Calculated properties

| compound | space group | method | EFG V_zz (Fe) [×10²¹ V/m²] | electric field gradient asymmetry η at the iron nucleus |
|---|---|---|---|---|
| Ni2FePdO6 | R3 | r2SCAN+U | 2.13 | 0.00 |